According to PET-OMAD-S (machine-learned potential), CHfN2Nb3 (space group Imm2) has a G_Hill of 130.9 GPa, a VRH-averaged elastic modulus E of 332.9 GPa, a ν (Hill average) of 0.272, an aggregate compressional wave velocity V_P of 6.579 km s⁻¹, a transverse sound velocity v_t of the polycrystalline aggregate of 3.683 km s⁻¹ and a θ_D from elastic constants of 529.8 K.

At the EAM (force field) level, Fe2Pt3Ni7 (space group C2/m) shows a G_Hill of 61.82 GPa, a VRH-averaged elastic modulus E of 168.0 GPa, a ν (Hill average) of 0.359, an aggregate compressional wave velocity V_P of 4.601 km s⁻¹, a transverse sound velocity v_t of the polycrystalline aggregate of 2.156 km s⁻¹ and a θ_D from elastic constants of 319.9 K.

At the PET-OMAD-S (machine-learned potential) level, ordered Zr0.875Ti0.125Si (space group Cm) shows a G_Hill of 90.82 GPa, a VRH-averaged elastic modulus E of 222.9 GPa, a ν (Hill average) of 0.227, an aggregate compressional wave velocity V_P of 6.798 km s⁻¹, a transverse sound velocity v_t of the polycrystalline aggregate of 4.038 km s⁻¹ and a θ_D from elastic constants of 518.0 K.

At the PBEsol level, NiO2Zn (space group Pmmm) shows a G_Hill of 75.17 GPa, a VRH-averaged elastic modulus E of 200.8 GPa, a frequency of the highest optical mode at Γ in the computed cell of 530.4 cm-1, a largest on-site spin moment of 1.331 Bohr magnetons, a ν (Hill average) of 0.336 and an aggregate compressional wave velocity V_P of 6.577 km s⁻¹.

At the PET-OMat-S (machine-learned potential) level, Li3PO4 (space group I-42m) shows a G_Hill of 43.08 GPa, a VRH-averaged elastic modulus E of 108.1 GPa, a C11 of 121.1 GPa, a C12 of 35.31 GPa, a C13 of 61.79 GPa and a C33 of 100.5 GPa.

According to MACE-MPA-0 (machine-learned potential), Pb2MgSTeSe (space group Cm) has a G_Hill of 17.92 GPa, a VRH-averaged elastic modulus E of 46.01 GPa, a ν (Hill average) of 0.284, an aggregate compressional wave velocity V_P of 2.996 km s⁻¹, a transverse sound velocity v_t of the polycrystalline aggregate of 1.646 km s⁻¹ and a θ_D from elastic constants of 179.2 K.

At the PBEsol level, Br5Cs2Ni (space group P4/mmm) shows a G_Hill of 8.06 GPa, a VRH-averaged elastic modulus E of 19.77 GPa, a frequency of the highest optical mode at Γ in the computed cell of 280.7 cm-1, a largest on-site spin moment of 0.313 Bohr magnetons, a ν (Hill average) of 0.226 and an aggregate compressional wave velocity V_P of 2.307 km s⁻¹.

According to PBEsol, ordered Mg0.5Cd0.5S (space group P-4m2) (constrained to the MgCdSe2 lattice) has a G_Hill of 19.94 GPa, a VRH-averaged elastic modulus E of 49.28 GPa, a C11 of 62.69 GPa, a C12 of 9.11 GPa and a C13 of 22.34 GPa.

At the r2SCAN level, BMg3N3 (space group P63/mmc) shows a G_Hill of 42.51 GPa, a VRH-averaged elastic modulus E of 113.1 GPa, a C11 of 171.1 GPa, a C12 of 90.27 GPa and a C13 of 58.45 GPa.

According to rev-vdW-DF2, AsInS (space group C2/m) (constrained to the InSbS lattice) has a G_Hill of 8.22 GPa, a VRH-averaged elastic modulus E of 19.08 GPa and a ν (Hill average) of 0.161.

At the EAM (force field) level, CoNi2Cu2 (space group P-3m1) shows a G_Hill of 65.01 GPa, a VRH-averaged elastic modulus E of 170.1 GPa, a C11 of 258.2 GPa, a C12 of 116.7 GPa, a C13 of 75.49 GPa and a C33 of 276.7 GPa.

At the PBEsol level, AuRhS2 (space group P2/c) (constrained to the AuCoS2 lattice) shows a G_Hill of 29.32 GPa, a VRH-averaged elastic modulus E of 83.68 GPa, a ν (Hill average) of 0.427, an aggregate compressional wave velocity V_P of 4.944 km s⁻¹, a transverse sound velocity v_t of the polycrystalline aggregate of 1.762 km s⁻¹ and a θ_D from elastic constants of 236.5 K.